Calculated properties

With r²SCAN+rVV10, we obtain for a free-standing (010) film of 6 cation layers cut from polar orthorhombic (Pca21) ZrO2 (polar axis c, 2×1 cell, bare, doped with 2 Y for Zr and 1 O vacancy per 54 Å² cell, dopants in the second cation layer) (remark: this method missed its lab check; the doped film is only metastable; the doped film is only metastable with the dopants in the middle; includes a rearrangement of a face with the dopants in the middle) a segregation energy from the film's middle (negative if favorable) of 0.182 eV per Y.
With HISS, we obtain for Sn_{Al} in corundum (alumina) (overall spin moment 0 μB when the defect charge is +1, 1 μB when it is 0) (remark: one charge is never the lowest (negative U); such values missed their lab check) a relaxation energy (charge +1, from the geometry of charge 0) of 1.97 eV, a Huang Rhys factor (charge +1, from the geometry of charge 0) of 38, an effective phonon energy (charge +1, along the +1/0 configuration coordinate) of 46 meV, a relaxation energy (charge 0, from the geometry of charge +1) of 2.01 eV, a Huang Rhys factor (charge 0, from the geometry of charge +1) of 39 and an effective phonon energy (charge 0, along the +1/0 configuration coordinate) of 46 meV.
With PBEsol on HSE06 geometries, we obtain for the Ca_{Hf}–N_{O} pair in monoclinic hafnium oxide [No. 14] (charge +1, spin 1, on the O site with 3 Hf at a mean 2.08 Å, about C1 symmetry, nucleus: O with 4 Hf at 2.13 to 2.28 Å, 2.54 Å from the atom with the most spin) an isotropic ¹⁷O hyperfine coupling a of -2.12 MHz, an axial ¹⁷O hyperfine coupling b (A∥ = a + 2b) of -2.00 MHz, a quadrupole coupling eQVzz/h of ¹⁷O of -0.96 MHz and a net spin on the atom (in its Voronoi cell) of 0.025 electrons.
With PBEsol on HSE06 geometries, we obtain for Cl on O's site next to F on O's site in monoclinic ZrO2 [P21/c] (charge +1, spin 1/2, on the O site with 3 Zr at a mean 2.09 Å and the O site with 3 Zr at a mean 2.09 Å, about C1 symmetry, nucleus: F with 3 Zr at 2.17 to 2.30 Å, part of the defect, 2.3 Å from the atom with the most spin) a net spin on the atom (in its Voronoi cell) of 0.033 electrons.
Calculations on an O atom (bonded to 1 In, 1 Ga and 1 Zn; 3.80 Å from the defect) at interstitial H (charge -1; as H on metal; nearest metals In at 1.8 Å, Ga at 2.0 Å, Zn at 2.0 Å, Ga at 2.8 Å and Ga at 3.1 Å) in In-Ga-Zn oxide (amorphous, 3:2:1 metal atomic ratio) with LAK on r²SCAN geometries (remark: such values missed their lab check; a learned potential made the glass; usually not the lowest form at this charge) yield a quadrupole coupling C_Q of ¹⁷O of 5.40 MHz.
Calculations on the reaction cyclo[CCH(O)CH2CH2CCHCH2CH2]* + O* → cyclo[CCCH2CH2CCH(O)CH2CH2]* + OH* on Ir(100) with RPBE//rev-vdW-DF2 yield an activation barrier from the separately adsorbed reactants of 1.14 eV.
With optB88-vdW//rev-vdW-DF2, we obtain for the reaction N2O* → N2* + O* on Mo(110) precovered with 2.3 acac per nm² (1.75 nm² cell, acac: acetylacetonate) (remark: the same calculation in rev-vdW-DF2 missed its lab check on clean surfaces' barriers; the layer rearranges into a higher form than its reference, and a lower one may exist; the layer has a lower arrangement that the search missed) a reverse activation barrier from the separately adsorbed products of 2.70 eV.
Calculations on the Si_{Sb}–Te_{Sb} pair in GaSb (gallium antimonide) (lowest-energy structure taken separately for each charge) with HSE06 hybrid DFT (remark: not checked against measurements) yield a lowest principal value of the elastic dipole (positive if it expands the crystal) (charge 0) of -3.9 eV, a middle principal value of the elastic dipole (positive if it expands the crystal) (charge 0) of -3.9 eV and a highest principal value of the elastic dipole (positive if it expands the crystal) (charge 0) of -3.6 eV.
With PBEsol on r²SCAN geometries, we obtain for interstitial vanadium diffusion in Ti5Si3 (pentatitanium trisilicide) [No. 193] (remark: not checked against measurements) a migration barrier (along [001]) of 0.40 eV, a migration barrier (in all three dimensions) of 2.20 eV and a solution energy at the highest saddle (against bulk V) of 2.77 eV.
Calculations on the As_{N}–Mn_{Ga} pair in GaN (gallium nitride) (charge +2, spin 1, about C3v symmetry, nucleus: Ga with 4 N at 1.93 to 1.95 Å, 5.82 Å from the atom with the most spin, mean of 6 alike) with r²SCAN on HSE06 geometries (remark: the isotropic part lacks core polarization; in a test radical the isotropic part was over 25% off the all-electron value) yield an isotropic ⁶⁹Ga hyperfine coupling a of 2.41 MHz and an axial ⁶⁹Ga hyperfine coupling b (A∥ = a + 2b) of 0.16 MHz.
With PBEsol on r²SCAN geometries, we obtain for the recoil ejection of H from the surface of β-Si3N4(0001) slab with 6.0 Si–H groups and 6.0 NH groups per nm² (H recoil perpendicular to and away from the surface, site 0.37 Å below the outermost atom, 1 H–N surface bond, cell area 1.50 nm², 0 K) (remark: not checked against measurements) a frozen-atom removal energy (to take neutral H far away with every atom frozen) of 4.96 eV.
Calculations on an O atom (bonded to 1 In and 2 Ga at 1.85 to 2.04 Å) in amorphous In-Ga-Zn oxide (In:Ga:Zn = 1:4:1) (defect-free, quenched sample 3) with r²SCAN with semicore states (remark: such values missed their lab check; a learned potential made the glass) yield a quadrupole coupling C_Q of ¹⁷O of 5.65 MHz.
With LAK with a full core hole on r²SCAN geometries, we obtain for an O atom (neighbours Ga at 1.85 Å (which has 4 O), Ga at 1.89 Å (4 O), Zn at 2.03 Å (4 O); 2.53 Å from the defect) at an O vacancy (charge +2; the missing O was bonded to 1 In, 1 Ga and 1 Zn; nearest metals Zn at 2.4 Å, In at 2.5 Å, Ga at 2.7 Å, Zn at 3.0 Å and In at 3.2 Å) in amorphous InGaZnO4 of low density (5.53 g/cm³) (remark: such values missed their lab check; a learned potential made the glass) a shift of the onset of the O K-edge absorption (relative to the same atom without the defect) of 0.06 eV and a shift of the centroid of the O K-edge absorption (relative to the same atom without the defect) of -0.23 eV.
With transition-state theory on RPBE//r²SCAN+rVV10, we obtain for the etch step SF4(g) → 2 F (each on 1 In) + SF2 (on 1 As) (SF4 breaking its S-F bond) on bare InAs(110) (1.57 nm² cell) (remark: not checked against measurements; the saddle may be that of another motion) a log10 of the rate of crossing the barrier in s⁻¹ (from the gas at 1 Torr, per free site, 25 °C) of -3.8, a log10 of the rate of crossing the barrier in s⁻¹ (from the gas at 1 Torr, per free site, 250 °C) of -1.8 and a log10 of the rate of crossing the barrier in s⁻¹ (from the gas at 1 Torr, per free site, 600 °C) of -0.5.
Calculations on an In atom (bonded to 5 O; 3.31 Å from the defect) at interstitial H (charge +1; as a hydroxyl; nearest metals In at 2.6 Å, In at 2.8 Å, In at 2.9 Å, In at 2.9 Å and In at 3.1 Å) in amorphous ternary oxide containing indium and zinc in a mole ratio of 5 to 1 with r2SCAN meta-GGA (remark: not checked against measurements; a learned potential made the glass; without the cell's charged background, about 0.2 eV higher per unit of positive charge; with the core hole its sign may differ) yield an initial-state In 1s binding-energy shift (relative to its element's mean in the defect-free film) of 0.04 eV and an initial-state In 1s binding-energy shift (relative to the same atom without the defect) of 0.06 eV.
With ωB97M-V//r²SCAN+rVV10, we obtain for EtSH adsorbed on bare anatase TiO2(001) (molecular adsorption, coverage 0.78 nm⁻²) (remark: not checked against measurements; the real surface's reconstruction is left out; the surface is metastable, as it has a lower form; at best metastable, as a reacted form is lower in r2SCAN+rVV10; a bond of the surface opens) an adsorption energy (negative if bound) of -1.13 eV.
Calculations on Cl substituting for Al at the Σ5 (310)[001] symmetric tilt grain boundary in θ-CuAl2 (segregant areal density 2.2 nm^-2) with PBEsol + Landauer transport (remark: the same calculation in r2SCAN missed its lab check on pure metals' clean boundaries; may include another fault beside the boundary; may not be converged) yield a specific resistance added to the clean boundary's of 0.306 fΩ m², a specific resistance of 0.753 fΩ m², a mean electron reflection probability of 41.8 % and a Landauer conductance per area of 0.5559 ×10¹⁵ S/m².
With r²SCAN on r²SCAN+rVV10 geometries, we obtain for a C atom (bonded to H and 2 C, and to Ru of the surface; C-C 1.45 to 1.53 Å, C-surface Ru 2.18 Å; one of 2 alike) of intact adsorbed CpH on Ru(0001) surface with a 1/4 ML p(2×2) oxygen adlayer in hcp hollow sites (adsorbed at a surface density of 0.99 × 10¹⁴ per cm²) (remark: a bond of the surface opens) a Bader charge of C (ground state) of -0.11 e, a Bader charge of C (with the core hole, counting its charge) of -1.11 e, an adsorbate's gain of Bader electrons with the core hole (which overstates the charge transfer) of 0.79 and a range of the initial-state C 1s shifts over the like atoms (highest less lowest) of 0.06 eV.
Calculations on an N-vacancy–2F complex near the interface of an Al2SiO5 overlayer on GaN(0001) (1.5 Å from the Al2SiO5/Ga-face GaN(0001) interface (interface 1), on the GaN side) with r2SCAN meta-GGA (remark: one site in one model; the defect moves or rebonds away from this site; not checked against measurements) yield a binding energy (positive if bound) relative to 2 separate atoms of interstitial F 5.1 Å into the GaN (Fermi level at the CBM of GaN) of 5.04 eV.
Calculations on an O atom (bonded to 1 Ga and 3 Zn; 3.19 Å from the defect) at an O vacancy with one H 3.0 Å away (charge -1; as H on metal; the missing O was bonded to 2 Ga and 2 Zn; the metals nearest to the vacant site are Ga at 1.1 Å, Ga at 1.7 Å, Zn at 2.5 Å, Ga at 3.2 Å and Zn at 3.4 Å) in amorphous ternary oxide containing gallium and zinc in a mole ratio of 2 to 1 with r2SCAN meta-GGA (remark: not checked against measurements; a learned potential made the glass; metals trap two of the electrons; includes a lasting rearrangement of the glass; without the cell's charged background, about 0.2 eV higher per unit of positive charge; with the core hole its sign may differ) yield an initial-state O 1s binding-energy shift (relative to its element's mean in the defect-free film) of 0.22 eV and an initial-state O 1s binding-energy shift (relative to the same atom without the defect) of 0.51 eV.
With r2SCAN meta-GGA, we obtain for an O atom (bonded to 1 In, 1 Ga and 1 Zn; 2.78 Å from the defect) at an O vacancy holding two H (charge 0; as two H on metals; the missing O was bonded to 2 In and 1 Zn; nearest metals Zn at 2.0 Å, In at 2.1 Å, Zn at 2.9 Å, In at 3.1 Å and Zn at 3.4 Å) in In-Ga-Zn oxide (amorphous, 2:1:2 metal atomic ratio) (remark: such values missed their lab check; a learned potential made the glass; includes a lasting rearrangement of the glass) a quadrupole coupling C_Q of ¹⁷O of 4.13 MHz and a field-gradient asymmetry η of 0.82.
Calculations on the exchange reaction Zr(C2H5)F3(g) + Zn(C2H5)2(g) → Zr(C2H5)2F2(g) + Zn(C2H5)F(g) with collision-limit rate theory on ωB97M-V//ωB97X-D3(BJ) (remark: not checked against measurements; no saddle was found, and the real rate may be far lower) yield a log10 of an upper bound on the reaction probability per collision (100 °C, high-pressure limit) of -16.0, a log10 of an upper bound on the reaction probability per collision (200 °C, high-pressure limit) of -12.6, a log10 of an upper bound on the reaction probability per collision (300 °C, high-pressure limit) of -10.4 and a log10 of an upper bound on the reaction probability per collision (400 °C, high-pressure limit) of -8.9.
Calculations on the C_{O}–C_{O} pair in HfZrO4 (HZO) [No. 7] (polar orthorhombic phase, Hf and Zr in alternate (001) planes, charge +1, spin 1/2, on the O site with 2 Hf and 2 Zr at a mean 2.19 Å and the O site with 2 Hf and 2 Zr at a mean 2.19 Å, about C1 symmetry, nucleus: Zr with 5 O at 2.04 to 2.25 Å and 2 C at 2.24 to 2.27 Å, 2.24 Å from the atom with the most spin) with r²SCAN on HSE06 geometries (remark: hardly checked against measurements for such a metal; this charge is never the stable one; the orbital term is left out, and may be large; the isotropic part lacks core polarization; in a test radical the isotropic part was over 25% off the all-electron value) yield an axial ⁹¹Zr hyperfine coupling b (A∥ = a + 2b) of -9.29 MHz.
With PBEsol + non-self-consistent spin-orbit coupling on rescaled r²SCAN geometries, we obtain for a suspended (100)-oriented film, 0.69 nm in thickness, of NbAs (niobium arsenide) [No. 109] (thickness: 4 atomic layers, top-side adsorbate: ordered N at 2.4 atoms/nm², temperature: 300 K, transport direction: [010]) (remark: not checked against measurements; functionals differ widely on its moments; run without spin, though it may be magnetic) a ballistic conductance per width of 2.75 G₀/nm, a ballistic conductance per cross-sectional area of 0.310 ×10¹⁵ S/m², a ratio to the bulk's ballistic conductance per area of 6.68, a ratio to the bulk's conductivity (at the same constant relaxation time) of 2.29 and a ratio to the clean film's ballistic conductance (along the same crystal direction) of 0.672.